[r2SCAN] 4H hexagonal perovskite BaGeO3: net magnetization = 0.00 μB/atom
[r2SCANh] BeTiN2 in P3m1, No. 156: volume per atom = 8.8 Å³/atom